Ba2Y2Ag2S2Te3Se (Cm)
functional: HSE06
remark: doubtful: it includes the strain energy of another functional's geometry
energy of mixing from BaYAgSSe2 and BaYAgSTe2 in the Cmcm structure: 3.956 meV/atom